Relaxed structures from a DFT study of Al(C2H5)I2 adsorbed on Al/Cu-terminated θ-CuAl2(101)

They can include metastable forms and reference structures, such as a clean host or a free molecule. Learned potentials proposed many of the starting structures, and made any amorphous part.

A slab (Al49C2Cu24H5I2), relaxed in rev-vdW-DF2 with the first 30 atoms held:
82
Lattice="12.0884 0 0 -3.0221 11.6434 0 0 0 25" pbc="T T F"
Al 3.979 2.763 6
Al 10.023 2.763 6
Al 0.957 6.644 6
Al 7.001 6.644 6
Al -2.065 10.525 6
Al 3.979 10.525 6
Cu 0 1.254 6.348
Cu 6.044 1.254 6.348
Cu 3.022 5.135 6.348
Cu 9.066 5.135 6.348
Cu 0 9.016 6.348
Cu 6.044 9.016 6.348
Al 0.957 3.626 6.696
Al 7.001 3.626 6.696
Al 3.979 7.507 6.696
Al 10.023 7.507 6.696
Al 0.957 11.388 6.696
Al 7.001 11.388 6.696
Al 2.065 1.235 7.896
Al 8.11 1.235 7.896
Al -0.957 5.116 7.896
Al 5.088 5.116 7.896
Al 2.065 8.997 7.896
Al 8.11 8.997 7.896
Cu 3.022 3.607 8.244
Cu 9.066 3.607 8.244
Cu 0 7.488 8.244
Cu 6.044 7.488 8.244
Cu 3.022 11.369 8.244
Cu 9.066 11.369 8.244
Al 5.091 2.097 8.593
Al 11.111 2.072 8.588
Al 2.035 5.943 8.586
Al 8.059 5.942 8.592
Al -0.969 9.856 8.597
Al 5.074 9.864 8.578
Al 0.968 3.548 9.742
Al 10.005 7.449 9.72
Al 3.957 7.489 9.664
Al 0.976 11.353 9.747
Al 7.026 3.568 9.799
Al 7.022 11.326 9.761
Cu 3.015 2.043 10.148
Cu 9.059 2.029 10.143
Cu 2.995 9.82 10.138
Cu 9.052 9.802 10.132
Cu -0.025 5.933 10.164
Cu 6.021 5.931 10.2
Al 0.962 0.496 10.502
Al 7.03 0.477 10.497
Al 4.033 4.354 10.512
Al 10.039 4.36 10.525
Al 7.013 8.247 10.513
Al 0.939 8.275 10.468
Al 5.068 1.961 11.625
Al 2.046 5.863 11.576
Al 8.148 5.902 11.598
Al 5.047 9.739 11.629
Al 11.082 1.982 11.664
Al -1.039 9.755 11.681
Cu 3.027 0.432 12.031
Cu 9.108 0.385 12.037
Cu 0.026 4.299 11.998
Cu 3.011 8.207 11.968
Cu 9.092 8.187 12.019
Cu 6.129 4.265 12.092
Al 4.718 6.572 12.235
Al 1.651 2.509 12.347
Al 1.616 10.276 12.305
Al 7.733 2.422 12.369
Al -1.222 6.549 12.357
Al 7.722 10.252 12.355
Al 2.375 8.375 14.226
I 5.416 5.417 14.503
I 0.179 7.045 14.941
H 5.395 8.945 14.973
H 4.531 10.49 15.059
C 4.704 9.54 15.592
C 3.396 8.786 15.863
H 3.588 7.839 16.397
H 2.731 9.375 16.52
H 5.237 9.785 16.525

A slab (Al49C2Cu24H5I2), relaxed in rev-vdW-DF2 with the first 30 atoms held:
82
Lattice="12.0884 0 0 -3.0221 11.6434 0 0 0 25" pbc="T T F"
Al 3.979 2.763 6
Al 10.023 2.763 6
Al 0.957 6.644 6
Al 7.001 6.644 6
Al -2.065 10.525 6
Al 3.979 10.525 6
Cu 0 1.254 6.348
Cu 6.044 1.254 6.348
Cu 3.022 5.135 6.348
Cu 9.066 5.135 6.348
Cu 0 9.016 6.348
Cu 6.044 9.016 6.348
Al 0.957 3.626 6.696
Al 7.001 3.626 6.696
Al 3.979 7.507 6.696
Al 10.023 7.507 6.696
Al 0.957 11.388 6.696
Al 7.001 11.388 6.696
Al 2.065 1.235 7.896
Al 8.11 1.235 7.896
Al -0.957 5.116 7.896
Al 5.088 5.116 7.896
Al 2.065 8.997 7.896
Al 8.11 8.997 7.896
Cu 3.022 3.607 8.244
Cu 9.066 3.607 8.244
Cu 0 7.488 8.244
Cu 6.044 7.488 8.244
Cu 3.022 11.369 8.244
Cu 9.066 11.369 8.244
Al 5.075 2.093 8.597
Al 11.119 2.101 8.578
Al 2.045 5.953 8.588
Al 8.113 5.978 8.593
Al -1.008 9.823 8.592
Al 5.057 9.824 8.586
Al 7.02 3.59 9.747
Al 3.99 7.429 9.742
Al 0.939 11.33 9.72
Al 6.979 11.37 9.664
Al 0.978 3.563 9.761
Al 10.048 7.449 9.799
Cu 3.008 2.04 10.132
Cu 9.04 2.058 10.138
Cu -0.007 5.91 10.143
Cu 6.037 5.924 10.148
Cu 2.997 9.814 10.164
Cu 9.043 9.812 10.2
Al 0.968 0.485 10.513
Al 6.983 0.512 10.469
Al 3.984 4.377 10.502
Al 10.052 4.358 10.496
Al 0.973 8.241 10.525
Al 7.055 8.235 10.512
Al 11.091 1.976 11.629
Al 8.09 5.842 11.625
Al 5.069 9.744 11.576
Al -0.918 9.783 11.599
Al 5.006 1.993 11.68
Al 2.015 5.863 11.664
Cu 3.048 0.425 12.019
Cu 9.055 0.444 11.968
Cu 0.042 4.266 12.037
Cu 6.049 4.313 12.031
Cu 3.048 8.18 11.998
Cu 9.151 8.145 12.091
Al 7.741 10.454 12.235
Al 7.66 2.513 12.305
Al 4.673 6.39 12.347
Al 1.678 2.49 12.355
Al -1.334 6.303 12.369
Al 1.8 10.43 12.357
Al 8.419 0.609 14.226
I 8.443 9.299 14.502
I 3.198 10.927 14.941
H 11.442 1.176 14.962
H 10.576 2.719 15.057
C 10.752 1.768 15.586
C 9.447 1.011 15.861
H 9.643 0.061 16.387
H 8.786 1.595 16.526
H 11.289 2.01 16.517

A slab (Al49C2Cu24H5I2), relaxed in rev-vdW-DF2 with the first 30 atoms held:
82
Lattice="12.0884 0 0 -3.0221 11.6434 0 0 0 25" pbc="T T F"
Al 3.979 2.763 6
Al 10.023 2.763 6
Al 0.957 6.644 6
Al 7.001 6.644 6
Al -2.065 10.525 6
Al 3.979 10.525 6
Cu 0 1.254 6.348
Cu 6.044 1.254 6.348
Cu 3.022 5.135 6.348
Cu 9.066 5.135 6.348
Cu 0 9.016 6.348
Cu 6.044 9.016 6.348
Al 0.957 3.626 6.696
Al 7.001 3.626 6.696
Al 3.979 7.507 6.696
Al 10.023 7.507 6.696
Al 0.957 11.388 6.696
Al 7.001 11.388 6.696
Al 2.065 1.235 7.896
Al 8.11 1.235 7.896
Al -0.957 5.116 7.896
Al 5.088 5.116 7.896
Al 2.065 8.997 7.896
Al 8.11 8.997 7.896
Cu 3.022 3.607 8.244
Cu 9.066 3.607 8.244
Cu 0 7.488 8.244
Cu 6.044 7.488 8.244
Cu 3.022 11.369 8.244
Cu 9.066 11.369 8.244
Al 5.069 2.081 8.579
Al 11.104 2.077 8.588
Al 8.067 5.945 8.597
Al 2.038 5.954 8.582
Al -0.972 9.848 8.593
Al 5.083 9.869 8.572
Al 0.967 3.548 9.741
Al 7.024 3.546 9.735
Al 10.004 7.449 9.725
Al 3.961 7.498 9.684
Al 0.973 11.344 9.743
Al 7.022 11.332 9.769
Cu 3.007 9.824 10.126
Cu 9.059 9.804 10.143
Cu 3.007 2.029 10.154
Cu 9.056 2.038 10.153
Cu -0.035 5.933 10.16
Cu 6.023 5.935 10.196
Al 0.964 0.488 10.51
Al 7.017 0.492 10.509
Al 4.014 4.33 10.502
Al 10.026 4.379 10.532
Al 0.951 8.277 10.464
Al 7.024 8.256 10.51
Al 2.027 5.873 11.541
Al 5.055 9.756 11.622
Al 5.052 1.963 11.654
Al 11.083 1.988 11.663
Al 8.128 5.893 11.651
Al -1.022 9.744 11.684
Cu 3.042 0.407 12.04
Cu 9.097 0.406 12.044
Cu 0.027 4.297 11.997
Cu 6.117 4.262 11.995
Cu 3.037 8.228 11.971
Cu 9.093 8.184 12.032
Al 4.646 6.447 12.234
Al 1.648 2.495 12.349
Al 1.641 10.247 12.318
Al 7.724 2.471 12.369
Al -1.185 6.58 12.37
Al 7.715 10.261 12.356
Al 2.852 8.003 14.314
I 4.641 5.704 14.814
H 3.256 11.096 14.819
I 0.45 6.978 14.93
H 4.624 9.143 15.704
C 3.522 9.143 15.784
H 1.88 10.605 15.829
C 2.979 10.576 15.752
H 3.38 11.183 16.581
H 3.278 8.648 16.739

A slab (Al49C2Cu24H5I2), relaxed in rev-vdW-DF2 with the first 30 atoms held:
82
Lattice="12.0884 0 0 -3.0221 11.6434 0 0 0 25" pbc="T T F"
Al 3.979 2.763 6
Al 10.023 2.763 6
Al 0.957 6.644 6
Al 7.001 6.644 6
Al -2.065 10.525 6
Al 3.979 10.525 6
Cu 0 1.254 6.348
Cu 6.044 1.254 6.348
Cu 3.022 5.135 6.348
Cu 9.066 5.135 6.348
Cu 0 9.016 6.348
Cu 6.044 9.016 6.348
Al 0.957 3.626 6.696
Al 7.001 3.626 6.696
Al 3.979 7.507 6.696
Al 10.023 7.507 6.696
Al 0.957 11.388 6.696
Al 7.001 11.388 6.696
Al 2.065 1.235 7.896
Al 8.11 1.235 7.896
Al -0.957 5.116 7.896
Al 5.088 5.116 7.896
Al 2.065 8.997 7.896
Al 8.11 8.997 7.896
Cu 3.022 3.607 8.244
Cu 9.066 3.607 8.244
Cu 0 7.488 8.244
Cu 6.044 7.488 8.244
Cu 3.022 11.369 8.244
Cu 9.066 11.369 8.244
Al 5.069 2.081 8.579
Al 11.104 2.077 8.588
Al 8.067 5.944 8.598
Al 2.037 5.954 8.582
Al -0.972 9.849 8.593
Al 5.083 9.869 8.572
Al 0.967 3.548 9.74
Al 7.024 3.546 9.735
Al 3.96 7.498 9.685
Al 10.003 7.45 9.723
Al 0.974 11.344 9.743
Al 7.022 11.332 9.769
Cu 3.007 9.824 10.126
Cu 9.059 9.805 10.143
Cu 3.007 2.029 10.154
Cu 9.056 2.038 10.153
Cu -0.036 5.933 10.16
Cu 6.024 5.935 10.195
Al 0.964 0.488 10.51
Al 7.017 0.492 10.509
Al 4.015 4.329 10.502
Al 10.026 4.38 10.533
Al 0.95 8.278 10.464
Al 7.024 8.257 10.51
Al 2.028 5.874 11.538
Al 5.054 9.755 11.624
Al 5.051 1.963 11.654
Al 11.083 1.987 11.664
Al 8.129 5.894 11.652
Al -1.023 9.744 11.685
Cu 3.042 0.407 12.04
Cu 9.096 0.406 12.044
Cu 0.028 4.296 11.995
Cu 6.117 4.263 11.994
Cu 3.037 8.228 11.973
Cu 9.092 8.185 12.031
Al 4.648 6.447 12.235
Al 1.648 2.495 12.349
Al 1.641 10.247 12.318
Al 7.723 2.471 12.369
Al -1.182 6.587 12.367
Al 7.715 10.262 12.357
Al 2.839 7.992 14.313
I 4.632 5.706 14.818
I 0.43 6.959 14.919
H 3.148 11.088 14.88
H 4.577 9.16 15.723
C 3.476 9.124 15.804
C 2.888 10.539 15.803
H 1.788 10.531 15.879
H 3.268 11.14 16.645
H 3.249 8.603 16.749

A slab (Al49C2Cu24H5I2), relaxed in rev-vdW-DF2 with the first 30 atoms held:
82
Lattice="12.0884 0 0 -3.0221 11.6434 0 0 0 25" pbc="T T F"
Al 3.979 2.763 6
Al 10.023 2.763 6
Al 0.957 6.644 6
Al 7.001 6.644 6
Al -2.065 10.525 6
Al 3.979 10.525 6
Cu 0 1.254 6.348
Cu 6.044 1.254 6.348
Cu 3.022 5.135 6.348
Cu 9.066 5.135 6.348
Cu 0 9.016 6.348
Cu 6.044 9.016 6.348
Al 0.957 3.626 6.696
Al 7.001 3.626 6.696
Al 3.979 7.507 6.696
Al 10.023 7.507 6.696
Al 0.957 11.388 6.696
Al 7.001 11.388 6.696
Al 2.065 1.235 7.896
Al 8.11 1.235 7.896
Al -0.957 5.116 7.896
Al 5.088 5.116 7.896
Al 2.065 8.997 7.896
Al 8.11 8.997 7.896
Cu 3.022 3.607 8.244
Cu 9.066 3.607 8.244
Cu 0 7.488 8.244
Cu 6.044 7.488 8.244
Cu 3.022 11.369 8.244
Cu 9.066 11.369 8.244
Al 5.06 2.077 8.587
Al 11.113 2.081 8.578
Al 2.023 5.943 8.599
Al 8.079 5.953 8.58
Al -0.964 9.868 8.574
Al 5.073 9.851 8.592
Al 0.979 3.545 9.733
Al 7.014 3.546 9.736
Al 3.956 7.457 9.714
Al 10.001 7.498 9.687
Al 7.018 11.344 9.745
Al 0.977 11.332 9.767
Cu 3.014 9.808 10.141
Cu 9.049 9.823 10.13
Cu 3.013 2.038 10.153
Cu 9.053 2.028 10.155
Cu -0.02 5.936 10.194
Cu 6.007 5.935 10.163
Al 0.972 0.491 10.508
Al 7.01 0.488 10.509
Al 10.063 4.328 10.502
Al 3.981 4.38 10.535
Al 0.977 8.261 10.508
Al 6.99 8.282 10.465
Al 8.08 5.875 11.524
Al -0.995 9.753 11.631
Al 5.039 1.983 11.664
Al 11.097 1.964 11.654
Al 2.084 5.898 11.654
Al 5.017 9.744 11.689
Cu 3.05 0.406 12.041
Cu 9.087 0.406 12.043
Cu 0.075 4.264 11.992
Cu 6.077 4.29 11.985
Cu 3.04 8.191 12.028
Cu 9.074 8.226 11.98
Al -1.389 6.456 12.238
Al 4.859 6.605 12.343
Al 7.688 10.251 12.322
Al 1.68 2.473 12.366
Al 7.693 2.489 12.35
Al 1.669 10.265 12.356
Al 8.792 7.958 14.309
I -1.43 5.723 14.82
I 6.408 6.791 14.868
H -1.794 9.451 15.659
H 8.608 9.956 15.799
C 9.275 9.075 15.865
H 9.864 7.572 17.343
C 9.195 8.441 17.255
H 8.175 8.095 17.484
H 9.484 9.155 18.043
